DFT results

## bare W(110) surface, benzoic acid adsorbed, simulation cell cross-section 1.13 nm²
transition-state theory on rev-vdW-DF2//r2SCAN+rVV10 results
remark: this method missed its lab check on desorption
Arrhenius activation energy for molecular desorption (250 °C): 3.83 eV
log10 k_des (k_des in s⁻¹) for desorption of the intact molecule at 150 °C: -25.4
log10 k_des (k_des in s⁻¹) for desorption of the intact molecule at 250 °C: -16.7
log10 k_des (k_des in s⁻¹) for desorption of the intact molecule at 350 °C: -10.8
log10 k_des (k_des in s⁻¹) for desorption of the intact molecule at 450 °C: -6.5

## hydrogenated amorphous silicon nitride (SiN:H) with 20% H (modelled as Si44N62H26), reaction Si-H + H2S → Si-SH + H2 of one molecule with one Si-H bond, at one 1.48 Å bond picked as typical, with the attacked Si bonded to 1 H and 3 N, and the leaving H to 1 Si, at the transition state
r2SCAN+rVV10 results
remark: the glass is a bond-switching model
QTAIM charge of the attacked Si center: 3.00 e
Bader effective charge of the departing H atom: -0.38 e
Bader charge on the S atom of the molecule: -0.45 e
q_Bader(transferred H): 0.16 e

## gaseous Pd(CO), name: carbonylpalladium
binary-encounter-Bethe (BEB) theory on Hartree-Fock orbitals with an ωB97M-V threshold results
remark: not checked against measurements; Hartree-Fock's electronic state may differ from DFT's
maximum of the total ionization cross section σ_ion(E) for electron collisions: 8.85 Å²
peak position of the electron-impact ionization cross section: 86 eV

## a-HfSiO4, reaction Hf-O + H2O → Hf-OH + H-O of one molecule with one Hf-O bond, at one 2.24 Å bond picked as typical, with the attacked Hf bonded to 6 O, and the leaving O to 1 Si and 2 Hf at angles of 104° and 127° to the bond, in the product
r2SCAN+rVV10 results
remark: a learned potential made the glass; other bonds change too; the attacked bond doesn't fully break
Hf–O distance for the scissile bond (attacked to departing atom): 2.72 Å
Hf–O distance (attacked atom to the molecule's O): 2.15 Å
r(O_mol···H_transferred): 2.76 Å
internuclear distance r from the migrating H to the leaving-group O: 0.98 Å

## splitting of a free SOF3 molecule into neutral SF3 and O fragments
CCSD(T)//ωB97X-D3(BJ) results
remark: not checked against measurements
bond dissociation energy D_0: 3.99 eV

## gas-phase dissociative ionization e⁻ + VO(OMe)3 → VO(OMe)2⁺ + OCH3 + 2 e⁻
PBE0-D3(BJ)//ωB97X-D3(BJ) results
remark: not checked against measurements
reaction threshold energy from thermochemistry at 0 K: 11.57 eV

## H-covered Si(111), reaction SiH2(g) + H* → SiH3* (insertion in a surface bond) at a surface Si atom, 1.15 nm² cell
r2SCAN+rVV10 results
Si-Si internuclear distance across the new bond in the optimized product structure: 2.34 Å
Si–H distance for the bond formed in the reaction, in the product: 1.49 Å

## IrCl(CO)3···N2H4 precursor complex on the gas-phase protolysis pathway to Ir(NH2NH)(CO)3 + HCl, 2S+1 = 1
ωB97X-D3(BJ) results
distance between the H and Cl atoms that become bonded in the reaction: 2.45 Å
hydrogen-chlorine bond order from Mayer analysis for the bond that the reaction forms: 0.06

## gas-phase oxidative addition Rh(C2H4)(acac) + NH3 → RhH(C2H4)(acac)(NH2), acac: acetylacetonate
transition-state theory with Eckart tunneling on ωB97M-V//ωB97X-D3(BJ) results
remark: this method missed its lab check on rates; may be far slower at low pressure; the pair may be trapped as a complex
log₁₀ reaction probability per collision (100 °C, high-pressure limit): -6.4
log₁₀ reaction probability per collision (200 °C, high-pressure limit): -6.1
log₁₀ reaction probability per collision (300 °C, high-pressure limit): -5.8
log₁₀ reaction probability per collision (400 °C, high-pressure limit): -5.6

## free pair of neutral rhodium and hafnium atoms, lowest-energy state found, classical scattering from the repulsive branch, as a function of c.m. collision energy
scalar-relativistic MP2 results
remark: not checked against measurements; less sure, as one determinant describes the pair poorly; far from CCSD(T), as second order isn't enough
diffusion cross-section Q⁽¹⁾ at E = 100 eV: 4.60 Å²
diffusion cross-section Q⁽¹⁾ at E = 300 eV: 3.16 Å²
diffusion cross-section Q⁽¹⁾ at E = 1000 eV: 1.90 Å²
diffusion cross-section Q⁽¹⁾ at E = 3000 eV: 1.08 Å²

## (0001) surface of β-Si3N4 with NH2 and NH coverages of 6.0 and 6.0 nm⁻², Cl atom (bonded to Ta) of intact adsorbed TaCl5, θ = 0.67 nm⁻²
HSE06 ΔSCF on r2SCAN+rVV10 geometries results
remark: its lab check passed, but had no case like this; a bond of the surface opens
Cl 2p3/2 core-level binding energy (CLBE, from the surface's pre-adsorption vacuum level, aligned to one measured peak): 201.46 eV

## reaction Ru(C6H6)(chd)* + O* → Ru(cyclo[CH2CHCHCHCHCH])(C6H6)* + OH* on Ru(10-15), chd: 1,3-cyclohexadiene
optB88-vdW//rev-vdW-DF2 results
remark: the same calculation in rev-vdW-DF2 missed its lab check
activation energy E_a (reference: reactants adsorbed separately): 1.85 eV

## Ge-N bond-breaking reaction in wet etching of an oxidized germanium nitride surface (modeled as the cluster Ge(OH)3-NHGe(OH)3) by aqueous HF, 3 additional explicit H₂O, etchant at 1 mol L⁻¹, associative reaction path
ωB97M-V/SMD//B3LYP-D4 results
remark: this method missed its lab check
reactant complex (RC) electronic energy relative to infinitely separated reactants: -52.2 kJ mol⁻¹
electronic energy of TS1 (Ge–F bond formation and H transfer) relative to the separated reactants: -44.3 kJ mol⁻¹
relative electronic energy of the first intermediate (adduct, separated reactants = 0): -59.3 kJ mol⁻¹
TS2 electronic energy (H transfer, vs. free reactants): -41.8 kJ mol⁻¹
ΔE_elec of INT2 (adduct) vs. separated reactants: -96.4 kJ mol⁻¹
electronic energy change from the separated reactants to transition state 3 (Ge-N bond dissociation): -71.4 kJ mol⁻¹

## O-vacancy defect near the interface of an amorphous Al2O3 film on amorphous In3GaZn2O8, 0.6 Å into the amorphous In3GaZn2O8 from interface 2, total charge 0, reaction: the O vacancy + H2 → 2 H on its cations
DFT (r2SCAN) results
remark: one path at one site in one model; not checked against measurements
initial-state energy relative to the isolated neutral site and gas-phase H2: 0.53 eV

## single Mo atom adsorbed on the Ir(111) surface at 1/4 ML I coverage
r2SCAN+rVV10 results
remark: the adatom is metastable, as it's lower once it enters or rearranges the surface; the slab's magnetism may be an artefact; the added element's arrangement is assumed
nearest Ir neighbor distance at the minimum-energy binding site: 2.31 Å
adsorption height at the most stable site, measured from the clean surface's topmost atom: -0.35 Å
Bader charge q in the most favorable site: 1.05 e
abs(m_s) of the adatom from Hirshfeld partitioning, lowest-energy adsorption site: 0.00 μ_B

## the gas-phase dissociation InFI2⁻ → InFI⁻ + I
ωB97M-V//ωB97X-D3(BJ) results
remark: not checked against measurements
ΔE_diss(0 K): 1.68 eV

## free pair of neutral carbon and phosphorus atoms, lowest electronic state found, relative to the separated-atom limit
scalar-relativistic CCSD(T) results
remark: not checked against measurements
interaction energy at a separation of 1.3 Å: -2.329 eV
interaction energy at a separation of 1.4 Å: -4.249 eV

## hexagonal ZnO (P63mc) with Ge substituting for 6.25% of the Zn atoms (2.6×10²¹ cm⁻³), periodically repeated neutral dopants, lattice constants fixed at the undoped r2SCAN values, no SOC
LAK on r2SCAN geometries results
remark: not checked against measurements
doped-to-undoped conduction band velocity ratio at the filling level for one electron per dopant, corrected for supercell band folding: 0.86
spectral weight of the unfolded conduction band at the hypothetical E_F for n = N_dopant: 62 %
proportion of conduction-band wavefunction weight on Ge sites at E_F assuming one electron per dopant: 8.8 %
conduction-band character from the original atom on the dopant site before substitution, at the one-electron-per-dopant Fermi level: 2.7 %

## reaction Ni(acac)2(g) + 3/2 [Al(N(CH3)2)3]2(g) → NiAl(s) + 2 Al(N(CH3)2)2(acac)(g) + 5 CH3NCH2(g) + 5/2 H2(g), acac: acetylacetonate
r2SCAN+rVV10//rev-vdW-DF2 results
remark: this method missed its lab check, putting depositions too far uphill
reaction energy (electronic): 5.49 eV
reaction Gibbs energy at 200 °C with all gaseous species at partial pressures of 1 bar: -0.97 eV
reaction Gibbs energy at 300 °C with all gaseous species at partial pressures of 1 bar: -2.11 eV
reaction Gibbs energy at 400 °C with all gaseous species at partial pressures of 1 bar: -3.25 eV

## initially bare cubic TaN(100), after adsorbing 2.6 Cl per nm², reaction 1/2 Cl2(g) → Cl(surface), 0.77 nm² cell
r2SCAN+rVV10 results
remark: not checked against measurements; the starting surface has a lower form
ΔE_r averaged over coverage from 0 to this value: -3.08 eV
mean reaction energy between 1.3 nm⁻² and this coverage: -3.01 eV

## amorphous InGaZnO4 (cooled at 270 K/ps), O atom (bonded to 1 In and 2 Ga; 3.79 Å from the defect) at interstitial H (charge +1; as a hydroxyl; nearest metals Zn at 2.3 Å, In at 2.5 Å, Zn at 2.8 Å, In at 2.9 Å and Zn at 3.1 Å)
DFT (r2SCAN) results
remark: such values missed their lab check; a learned potential made the glass
¹⁷O C_Q: 3.84 MHz
quadrupolar asymmetry: 0.66

## a free-standing (101) film of 12 cation layers cut from polar orthorhombic (Pca21) ZrO2, polar axis c, with 1 × (F⁻ added on the positive face and O replaced by F on the negative face) per 37 Å² cell
r2SCAN+rVV10 results
remark: the same calculation in HSE06 missed its lab check; the k-mesh can miss a band edge
depth of the bulk valence band maximum below the vacuum level of the positive polar face: 6.84 eV
bulk-referenced IP on the negative side of the polarization: 7.38 eV

## Ge vacancy in free-standing puckered monolayer GeS
hybrid DFT (HSE06) results
remark: the defect holds the carrier little better than the perfect sheet does; an unsure charge correction; such values missed their lab check
transition level ε(+2/+1) measured from the VBM: -0.61 eV
transition level ε(+2/+1) measured down from the CBM: 3.07 eV
ε(+2/+1) − E_vac: -6.20 eV

## amorphous indium gallium oxide with an atomic In:Ga ratio of 1:1, O atom (neighbours Ga at 1.82 Å (which has 4 O), In at 2.11 Å (6 O), In at 2.14 Å (5 O); 3.94 Å from the defect) at interstitial H (charge -1; as H on metal; nearest metals In at 1.8 Å, Ga at 2.3 Å, Ga at 2.9 Å, In at 3.0 Å and Ga at 3.2 Å)
r2SCAN ΔSCF results
remark: not checked against measurements; a learned potential made the glass; usually not the lowest form at this charge; without the cell's charged background, about 0.2 eV higher per unit of positive charge
O 1s XPS binding energy shift vs. the mean over O atoms in the defect-free film: -0.28 eV

## CaF2-type PtGa2
r2SCAN + Boltzmann transport with electron-phonon scattering results
remark: this method missed its lab check on Hall coefficients for a constant mean free path
low-field Hall coefficient R_0 at T = 295 K: 1.56 ×10⁻¹⁰ m³/C
phonon-limited Hall mobility μ_H at 295 K: 15 cm²/(V s)

## bare Mo(110), reaction Hf(NMe2)4 → C8H23HfN4* + H* (by C-H scission; Hf(NMe2)4 = tetrakis(dimethylamido)hafnium) at a full inhibitor layer of bis(dimethylamino)dimethylsilane (bound by SiMe2(NMe2)2 → SiC6H17N2* + ½ H2; 2.0 per nm²), less one molecule per cell,, 1.54 nm² cell, gas at 10 Pa
transition-state theory on r2SCAN+rVV10 results
remark: not checked against measurements; an unconfirmed saddle; assumes that the H is carried off; the inhibitors move aside, over an unknown barrier; with estimated vibrations
log10 of the net rate per site in s⁻¹ at 150 °C, ignoring competing reactions: 4.1
log10 of the net rate per site in s⁻¹ at 250 °C, ignoring competing reactions: 3.2
log10 of the net rate per site in s⁻¹ at 350 °C, ignoring competing reactions: 1.8

## polar orthorhombic (Pca21) ZrO2 with Sn on 25% of the cation sites, stress-free, one quasi-random Zr24Sn8O64 cell
r2SCAN+rVV10 results
remark: not checked against measurements; uncertain, as one strain is very soft
isotropic aggregate bulk modulus, (K_V + K_R)/2: 110 GPa
modulus of rigidity (Hill average): 85 GPa

## wurtzite BeO, Cl interstitial
DD-RSH-CAM results
remark: a lower state may be missing; the guest may have taken a host atom's site; the host's gap may be too wide; this method missed its lab check
transition level ε(+1/-1) measured from the VBM: 6.27 eV
transition level ε(+1/-1) measured down from the CBM: 5.40 eV

## threefold-coordinated Si atom bonded to two N and one O, close to the Si2N2O/Si(001) interface, 3.5 Å into the amorphous Si2N2O from interface 1, total charge 0, reaction: Si-H + HF → Si-F + H2
hybrid DFT (HSE06) results
remark: one path at one site in one model; not checked against measurements
reactant-state energy measured from the neutral passivated site and a gas-phase HF molecule at infinite separation: 0.13 eV
energy of the transition state with respect to a lone neutral passivated site and a free HF molecule: 1.64 eV
reaction energy for infinitely separated reactants and products: -1.10 eV

## an isolated pair of neutral C and Co atoms, lowest electronic state found, head-on collision, by centre-of-mass energy
scalar-relativistic r2SCAN results
remark: not checked against measurements
classical turning point at 1000 eV: 0.338 Å
classical turning point at 3000 eV: 0.2097 Å

## interstitial H near the interface of Al2O3 on GaN(0001), 1.3 Å into the GaN from interface 1, the Ga face, (0001), of GaN against Al2O3, bonded to 1 N at charge +1, bonded to 1 Ga at charge -1
TASK results
remark: one site in one model; shallow levels aren't counted; its depth differs with its charge
stable charge state at the VBM of GaN: 1 e
favored charge state under n-type-limit conditions, E_F = E_C of GaN: -1 e

## solid compound Ga(C5H11N)Cl3 (C5H11N denotes the species with SMILES C1CCNCC1), molecular solid, P-1, 2 f.u. per primitive cell
r2SCAN-D4//rev-vdW-DF2 results
remark: the same calculation in rev-vdW-DF2 missed its lab check on differences between like compounds; melting and decomposition are ignored; this method overstates metal-organics' vapor pressures, on average over tenfold
log10 vapour pressure (Pa) at 25 °C: -2.8
log10 vapour pressure (Pa) at 125 °C: 1.7
log10 vapour pressure (Pa) at 175 °C: 3.2
log10 vapour pressure (Pa) at 225 °C: 4.3
equilibrium sublimation temperature at p = 1 Torr: 412 K